AgAu$_{3}$In$_{3}$Sn (space group Pmm2) | PET-MAD-S 1.6 (machine-learned potential) | volume 21.3 Å³/atom